Calculated properties

A pair made of substitutional Al on the Hf site and substitutional Sn on the Hf site (Al_Hf–Sn_Hf) in monoclinic HfO2 (P2_1/c) (charge -1, atom: Sn with 7 O at 2.04 to 2.60 Å, part of the defect) was studied in r2SCAN, where its Sn Bader charge q (ground state) equals 2.53 e. A Sn atom (in C6H18N3Sn; bonded to 3 N) of reacted Sn(NMe2)4 (split into C6H18N3Sn (on Si) and C2H6N (on Si)) on clean Si(100)-p(2×2) with buckled dimers (surface concentration Γ = 0.85 nm⁻²) was studied in r²SCAN on r²SCAN+rVV10 geometries (remark: other products may be lower), where its ground-state QTAIM charge of Sn equals 1.18 e, its final-state partial charge on Sn from Bader analysis, including the charge of the core hole equals 1.45 e and its screening electrons gained by the adsorbate with the core hole (Bader count, which overstates charge transfer) equals 0.30. Within r2SCAN, a vacancy of O next to a vacancy of Sn in alpha-SnO (P4/nmm) (charge 0) is found to have a mean Bader charge on 2 Sn atoms at 3.9 Å from the defect centre of 1.31 e, a mean Bader charge on 3 Sn atoms at 4.7 Å from the defect centre of 1.32 e, a net Bader charge of one oxygen atom located 4.8 Å from the centre of the defect of -1.32 e, a net Bader charge of one oxygen atom located 5.1 Å from the centre of the defect of -1.31 e and a net Bader charge of one tin atom located 5.3 Å from the centre of the defect of 1.30 e. Within r²SCAN+rVV10, lone tin atom on a free-standing one-layer 1H-WSe2 membrane with one vacant Se column (two Se atoms missing) (in its adsorbed configuration) is found to have a Bader charge of Sn of 0.43 e, a Hirshfeld magnetic moment of Sn of 0.00 μB, a total spin magnetic moment of 0 μB and a shortest Sn-W distance of 2.93 angstrom.